First-principles data

Y3Al5O12 garnet, Cu_{Y} by DD-RSH-CAM (remark: this charge state isn't settled) → d_min(Cu–O), q = 0 1.91 Å, distance of the Cu atom from the lattice site, charge 0 0.79 Å, d_min(Cu–O), q = -1 1.94 Å, distance of the Cu atom from the lattice site, charge -1 0.72 Å, d_min(Cu–O), q = -2 2.32 Å, distance of the Cu atom from the lattice site, charge -2 0.05 Å
B-Nb2O5, Cu_{Nb} by DD-RSH-CAM → d_min(Cu–O), q = -3 1.92 Å, distance of the Cu atom from the lattice site, charge -3 0.14 Å